BaTi2O5 (#62), C_O, Wyckoff position 4c at (0.33, 0.25, 0.07); r2SCAN with HSE06 band edges (remark: further charges may be stable); double acceptor level (1-/2-) above Ev: 3.18 eV; double acceptor level (1-/2-) below Ec: 1.35 eV